## rhodium vanadium sulfide (RhVS$_4$) in No. 62
r²SCAN+rVV10 results
remark: the magnetic order is undecided
total magnetic moment per atom: 0.3 Bohr magnetons per atom

## Cr-Cu-Ga compound Cr$_2$Cu$_5$Ga$_3$ in No. 11
r²SCAN results
maximum local magnetic moment: 3.24 μ_B
J$_s$: 0.00 T
spin polarization ratio at the Fermi energy (absolute value): 2 %
energy change from FM to the most stable non-FM ordering: -232 meV per magnetic atom